Computed values

PBEsol gives cation-anion co-doped ZrO2 (Gd on 12.5% of metal sites, F on 6.25% of anion sites) in the antipolar orthorhombic Pbca phase (0 GPa, Zr28Gd4O60F4 quasirandom supercell, single configuration) (remark: not checked against measurements) a shortest edge of the pseudocubic cell of 5.084 Å, a middle edge of the pseudocubic cell of 5.137 Å and a longest edge of the pseudocubic cell of 5.281 Å.
HSE06 predicts that monoclinic (P21/c) HfO2 with Tm on 6.25% of the cation sites and compensating vacancies on 1.56% of the O sites (stress-free, one quasi-random Hf30Tm2O63 cell) (remark: not checked against measurements) has a shortest edge of the pseudocubic cell of 5.145 Å, a middle edge of the pseudocubic cell of 5.190 Å and a longest edge of the pseudocubic cell of 5.313 Å.
r2SCAN+rVV10 predicts that antipolar Pbca-Hf0.5Zr0.5O2 with 3.12% of the host cations replaced by strontium and 1.56% of the oxygen sites left vacant to compensate (Zr16Hf15SrO63 SQS supercell, one configuration, matched to the polar phase's (111) plane at -3% biaxial strain, own lowest-energy orientation) (remark: not checked against measurements) has a shortest edge of the pseudocubic cell of 4.974 Å, a middle edge of the pseudocubic cell of 5.045 Å and a longest edge of the pseudocubic cell of 5.192 Å.
r2SCAN+rVV10 predicts that antipolar Pbca-HfO2 with 6.25% of the host cations replaced by yttrium and 1.56% of the oxygen sites left vacant to compensate (Hf30Y2O63 SQS supercell, one configuration, matched to the polar phase's (001) plane at -1% biaxial strain, own lowest-energy orientation) (remark: not checked against measurements) has a shortest edge of the pseudocubic cell of 4.984 Å, a middle edge of the pseudocubic cell of 5.098 Å and a longest edge of the pseudocubic cell of 5.192 Å.
r2SCAN+rVV10 gives antipolar Pbca-HfO2 with 6.25% of the host cations replaced by lutetium and 1.56% of the oxygen sites left vacant to compensate (Hf30Lu2O63 SQS supercell, one configuration, matched to the polar phase's (001) plane at -2% biaxial strain, own lowest-energy orientation) (remark: not checked against measurements) a shortest edge of the pseudocubic cell of 4.929 Å, a middle edge of the pseudocubic cell of 5.134 Å and a longest edge of the pseudocubic cell of 5.238 Å.
LDA predicts that antipolar Pbca-HfO2 with 12.5% of the host cations replaced by gadolinium and 3.12% of the oxygen sites left vacant to compensate (Hf28Gd4O62 SQS supercell, one configuration, matched to the polar phase's (001) plane at -2% biaxial strain, own lowest-energy orientation) (remark: not checked against measurements) has a shortest edge of the pseudocubic cell of 4.923 Å, a middle edge of the pseudocubic cell of 5.094 Å and a longest edge of the pseudocubic cell of 5.233 Å.
r2SCAN+rVV10 gives monoclinic HfO2, space group P21/c, doped with terbium (18.8% of cation sites) and containing 4.69% compensating oxygen vacancies (0 GPa, Hf26Tb6O61 quasirandom supercell, single configuration) (remark: not checked against measurements) a shortest edge of the pseudocubic cell of 5.179 Å, a middle edge of the pseudocubic cell of 5.206 Å and a longest edge of the pseudocubic cell of 5.318 Å.
r²SCAN predicts that polar o-phase (Pca21) ZrO2 containing uncompensated O vacancies at a site concentration of 3.12% (in-plane lattice fixed to that of the (111)-oriented polar phase under -2% biaxial strain, own lowest-energy orientation, Zr32O62 supercell) (remark: not checked against measurements) has a shortest edge of the pseudocubic cell of 5.037 Å, a middle edge of the pseudocubic cell of 5.046 Å and a longest edge of the pseudocubic cell of 5.231 Å.
r2SCAN+rVV10 predicts that monoclinic ZrO2, space group P21/c, with Sr on 6.25% and W on 6.25% of cation sites (0 GPa, Zr28Sr2W2O64 quasirandom supercell, single configuration) (remark: not checked against measurements) has a shortest edge of the pseudocubic cell of 5.148 Å, a middle edge of the pseudocubic cell of 5.259 Å and a longest edge of the pseudocubic cell of 5.285 Å.
r2SCAN+rVV10 predicts that strontium and tantalum co-doped o-Hf0.5Zr0.5O2 (Pbcn), dopant contents 3.12% Sr and 6.25% Ta of cation sites (0 GPa, Zr15Hf14Ta2SrO64 quasirandom supercell, single configuration) (remark: not checked against measurements) has a shortest edge of the pseudocubic cell of 4.973 Å, a middle edge of the pseudocubic cell of 5.196 Å and a longest edge of the pseudocubic cell of 5.669 Å.
PBEsol gives antipolar orthorhombic (Pbca) HfO2 with Gd on 6.25% of the cation sites and compensating vacancies on 1.56% of the O sites (clamped to the polar phase's (001) plane at -2% biaxial strain, in its own lowest orientation, one quasi-random Hf30Gd2O63 cell) (remark: not checked against measurements) a shortest edge of the pseudocubic cell of 4.935 Å, a middle edge of the pseudocubic cell of 5.142 Å and a longest edge of the pseudocubic cell of 5.251 Å.
LDA gives the orthorhombic antipolar polymorph of ZrO2 with Pbca symmetry (in-plane lattice fixed to the polar phase's (101) plane at +1% biaxial strain, most stable orientation of this phase) (remark: not checked against measurements) a shortest edge of the pseudocubic cell of 5.005 Å, a middle edge of the pseudocubic cell of 5.066 Å and a longest edge of the pseudocubic cell of 5.228 Å.
PBEsol predicts that non-polar orthorhombic (Pbcn) HfO2 with La on 12.5% of the cation sites and compensating vacancies on 3.12% of the O sites, with the dopants clustered on neighbouring sites (Hf28La4O62 supercell, cell shape and volume relaxed to zero stress) (remark: not checked against measurements) has a shortest edge of the pseudocubic cell of 5.010 Å, a middle edge of the pseudocubic cell of 5.224 Å and a longest edge of the pseudocubic cell of 5.653 Å.
r2SCAN+rVV10 gives antipolar o-ZrO2 (Pbca) with Ce substituted at 6.25% of the cation sites (Zr30Ce2O64 SQS supercell, one configuration, matched to the polar phase's (001) plane at +2% biaxial strain, own lowest-energy orientation) (remark: not checked against measurements) a shortest edge of the pseudocubic cell of 4.978 Å, a middle edge of the pseudocubic cell of 5.189 Å and a longest edge of the pseudocubic cell of 5.394 Å.
r²SCAN predicts that Hf0.5Zr0.5O2:Ti (12.5 cat%) in the monoclinic P21/c phase (Hf14Zr14Ti4O64 SQS supercell, one configuration, matched to the polar phase's (111) plane at -2% biaxial strain, own lowest-energy orientation) (remark: not checked against measurements; the monoclinic phase is strongly distorted) has a shortest edge of the pseudocubic cell of 5.030 Å, a middle edge of the pseudocubic cell of 5.133 Å and a longest edge of the pseudocubic cell of 5.352 Å.
LDA gives antipolar Pbca-HfO2 with 6.25% of the host cations replaced by scandium and 1.56% of the oxygen sites left vacant to compensate (Hf30Sc2O63 SQS supercell, one configuration, matched to the polar phase's (001) plane at -2% biaxial strain, own lowest-energy orientation) (remark: not checked against measurements) a shortest edge of the pseudocubic cell of 4.877 Å, a middle edge of the pseudocubic cell of 5.071 Å and a longest edge of the pseudocubic cell of 5.181 Å.